Formula & Space group & Case & Method & Remark & Magnetization M [μB per atom] \\
\hline
cubic SnNi$_{2}$U (110) & - & 6.8 Å thick film & DFT (PBEsol) & - & 0.36 \\
Mn5ZnGa4 & P4/mmm & (110) surface, 7.6 Å film & DFT (PBEsol) & - & 1.30 \\
VRhSb & F-43m & (110) surface, 6.4 Å film & HSE06 hybrid DFT & - & 0.38 \\
Ga$_{4}$Rh$_{5}$Fe (110) & P4/mmm & 4.2 Å thick film & HSE06 hybrid DFT & - & 0.51 \\
GaPtCoMn (110) & F-43m & 6.3 Å thick film & DFT (PBEsol) & - & 1.22 \\
Nb$_{2}$FeS$_{6}$ & C2/m & - & r2SCAN meta-GGA & - & 0.27 \\
Ni$_{3}$PtFeMn (110) & P4mm & 5.6 Å thick film & HSEsol & - & 1.75 \\
IrRb$_{4}$O$_{4}$ (010) & C2/m & 12.9 Å thick film & DFT (PBEsol) & doubtful: two programs disagree under PBEsol & 0.31 \\